{"formula": "cubic scandium(III) oxide", "xc": "DFT (PBE)", "mean electron mass [electron masses]": 1.14}
{"formula": "Hf2N2O", "sg": "Cm", "xc": "DFT (PBE)", "mean electron mass [electron masses]": 1.26}